## trigonal Hf<sub>3</sub>KTe<sub>6</sub> [P-31m]
r2SCAN+rVV10 results
shear modulus: 14 GPa
Young's modulus: 34 GPa

## tetragonal ZnY<sub>2</sub>O<sub>2</sub>Cl<sub>4</sub> [P-4m2]
r2SCAN+rVV10 results
shear modulus: 24 GPa
Young's modulus: 60 GPa

## TlSnF3 [P1]
r2SCAN+rVV10 results
shear modulus: 6 GPa
Young's modulus: 16 GPa

## rhombohedral TiNiAs<sub>2</sub>O<sub>6</sub> [R3]
r2SCAN+rVV10 results
shear modulus: 29 GPa
Young's modulus: 73 GPa

## orthorhombic Al<sub>2</sub>CO [Pna2<sub>1</sub>]
PBE results
shear modulus: 82.5 GPa
Young's modulus: 209 GPa

## tetragonal CrSrF<sub>4</sub> [I4/mcm]
r2SCAN+rVV10 results
shear modulus: 30 GPa
Young's modulus: 79 GPa

## LuIrGa2 [Cmcm]
r²SCAN results
shear modulus: 41 GPa
Young's modulus: 110 GPa

## cubic InZnGd<sub>2</sub> [Fm-3m]
PBE results
shear modulus: 25.6 GPa
Young's modulus: 66 GPa

## SrBe3O4 [P-62c]
r²SCAN results
shear modulus: 85 GPa
Young's modulus: 214 GPa

## trigonal Al<sub>4</sub>Nb<sub>4</sub>Si<sub>2</sub>C<sub>9</sub> [P-3m1]
r²SCAN results
shear modulus: 162 GPa
Young's modulus: 395 GPa

## HfTi2 [P6/mmm]
r²SCAN results
shear modulus: 70 GPa
Young's modulus: 176 GPa

## Cr2MnSi6 [Fmmm]
r²SCAN results
shear modulus: 129.8 GPa
Young's modulus: 322 GPa